Simulation summary

adsorbate-free Ir(111), surface Ir atom (bonded to 9 Ir, and to C and Mo of the adsorbate; 0.2 Å above the adsorbate-free surface's top heavy atom) beside reacted Mo(CO)6 (split into C4MoO4 (on Ir) and 2 × CO (on Ir)), adsorbed at a surface density of 0.98 × 10¹⁴ per cm² / RPBE ΔSCF on r²SCAN+rVV10 geometries (remark: its lab check passed, but had no case like this; other products may be lower) / Ir 4f7/2 core-electron binding energy (CEBE) from EF on a scale anchored to one measured line: 60.64 eV / Ir 4f7/2 chemical shift referenced to the substrate's own Ir 4f7/2 line: -0.16 eV